Q: What does HSE06 hybrid DFT give for tetragonal Ti$_3$NbCN$_3$ in P4/mmm?
A: The density of states within about 0.2 eV of the Fermi level is 0.279 states/eV per atom.

Q: What does DFT-LDA give for Sr2MgAl in R3m (on the lattice of Sr2MgZn) (remark: doubtful: it relaxed to a cell whose proportions differ from the given one's by over 8%)?
A: The density of states within about 0.2 eV of the Fermi level is 1.066 states/eV per atom and the mean Fermi velocity is 2.730 10⁵ m/s.

Task: estimate the r2SCAN meta-GGA result for cubic Zr-Cu-Hg compound ZrCu$_2$Hg in Fm-3m.
Answer: density of states within about 0.2 eV of the Fermi level 0.325 states/eV per atom and mean Fermi velocity 5.861 10⁵ m/s

Task: estimate the DFT-LDA result for tetragonal rubidium niobium fluoride Rb$_2$NbF$_4$ in I4/mmm (at the lattice parameters of Cs$_2$NbF$_4$).
Answer: density of states within about 0.2 eV of the Fermi level 0.751 states/eV per atom